Relaxed structures from a DFT study of the reaction TiCl4* → TiCl3* + Cl* on Al-terminated γ-TiAl(110) precovered with 6.6 C2H5 per nm²

They can include metastable forms and reference structures, such as a clean host or a free molecule. Learned potentials proposed many of the starting structures, and made any amorphous part.

A slab (Al48C18H45Ti36), relaxed in rev-vdW-DF2 with the first 48 atoms held:
147
Lattice="12.1905 0 0 -4.0635 11.2331 0 0 0 30" pbc="T T F"
Al 0 1.404 6
Al 4.064 1.404 6
Al 8.127 1.404 6
Al 0 4.212 6
Al 4.064 4.212 6
Al 8.127 4.212 6
Al 0 7.021 6
Al 4.064 7.021 6
Al 8.127 7.021 6
Al 0 9.829 6
Al 4.064 9.829 6
Al 8.127 9.829 6
Ti 2.032 0 7.404
Ti 6.095 0 7.404
Ti 10.159 0 7.404
Ti 2.032 2.808 7.404
Ti 6.095 2.808 7.404
Ti 10.159 2.808 7.404
Ti -2.032 5.617 7.404
Ti 2.032 5.617 7.404
Ti 6.095 5.617 7.404
Ti -2.032 8.425 7.404
Ti 2.032 8.425 7.404
Ti 6.095 8.425 7.404
Al 0 1.404 8.808
Al 4.064 1.404 8.808
Al 8.127 1.404 8.808
Al 0 4.212 8.808
Al 4.064 4.212 8.808
Al 8.127 4.212 8.808
Al 0 7.021 8.808
Al 4.064 7.021 8.808
Al 8.127 7.021 8.808
Al 0 9.829 8.808
Al 4.064 9.829 8.808
Al 8.127 9.829 8.808
Ti 2.032 0 10.212
Ti 6.095 0 10.212
Ti 10.159 0 10.212
Ti 2.032 2.808 10.212
Ti 6.095 2.808 10.212
Ti 10.159 2.808 10.212
Ti -2.032 5.617 10.212
Ti 2.032 5.617 10.212
Ti 6.095 5.617 10.212
Ti -2.032 8.425 10.212
Ti 2.032 8.425 10.212
Ti 6.095 8.425 10.212
Al 0.012 1.438 11.637
Al 8.13 1.375 11.58
Al 0.014 4.237 11.624
Al 4.059 4.202 11.615
Al 8.138 4.222 11.616
Al -0.014 7.018 11.604
Al 8.144 7.037 11.637
Al -0.003 9.821 11.599
Al 8.137 9.816 11.585
Al 4.05 1.396 11.672
Al 4.046 7.016 11.675
Al 4.036 9.823 11.663
Ti 10.179 0.025 12.897
Ti 1.989 0.012 13.043
Ti 6.171 2.715 12.978
Ti 10.122 2.835 12.981
Ti 6.173 5.609 12.971
Ti 6.076 8.437 12.999
Ti 1.987 2.833 13.14
Ti 10.136 5.669 13.095
Ti -2.035 8.41 13.104
Ti 1.995 8.418 13.08
Ti 2.008 11.188 13.093
Ti 2.035 5.597 13.152
Al 4.404 4.182 14.228
Al 8.031 9.827 14.244
Al 8.241 1.353 14.26
Al -0.183 4.197 14.302
Al 0.046 7.03 14.273
Al -0.099 9.853 14.267
Al -0.028 1.347 14.586
Al 4.031 1.415 14.604
Al 7.957 4.174 14.646
Al 4.262 7.013 14.632
H 2.593 8.932 14.93
Al 7.131 7.153 15.042
H -2.558 7.944 15.034
C 1.846 9.794 15.04
H 2.485 10.743 15.035
H 9.658 6.11 15.06
C -1.868 7.036 15.098
Al 5.212 9.911 15.06
H 2.23 3.245 15.186
H 2.32 5.081 15.157
C 1.613 4.199 15.274
H 11.024 0.352 16.519
C 1.341 9.645 16.508
C 11.766 1.169 16.566
C 3.976 1.494 16.638
H 4.054 4.482 16.64
C 3.846 6.679 16.617
C -1.35 7.081 16.561
H 0.271 9.89 16.643
H 7.787 2.837 16.742
C 8.118 3.884 16.654
H 10.312 3.926 16.696
H 2.746 6.728 16.709
C 1.218 4.263 16.776
H -0.665 6.251 16.779
H -0.829 8.025 16.768
H 1.476 8.606 16.843
H 11.185 2.033 16.925
H 3.211 2.244 16.898
H 3.557 0.543 17.005
H 6.109 1.182 17.022
H 0.344 3.644 17.016
C 7.475 7.357 17.013
H -3.156 8.92 17.025
H 3.735 9.481 17.036
C 4.712 9.983 17.008
H 5.599 2.857 17.139
H 0.995 5.301 17.06
H 8.27 0.889 17.172
H 7.33 4.468 17.159
H 5.463 5.345 17.24
C 4.365 5.377 17.218
H 4.229 7.517 17.216
H 1.879 10.313 17.194
H -2.742 11.229 17.174
H -2.176 7.002 17.278
H 7.405 9.534 17.258
C 5.281 1.828 17.352
H 2.045 3.926 17.42
C 9.453 4.053 17.38
H 8.064 6.508 17.391
H 6.475 7.228 17.464
C 8.066 8.687 17.492
H 5.384 9.288 17.537
C 0.673 0.798 17.561
C 8.687 0.071 17.782
H 1.328 1.65 17.787
H 9.55 5.05 17.83
H 9.674 0.411 18.123
H 9.577 3.322 18.197
H 4.009 5.205 18.251
H 5.205 1.728 18.45
H 0.256 0.448 18.522
H 8.226 8.705 18.585
H 3.981 11.211 18.675
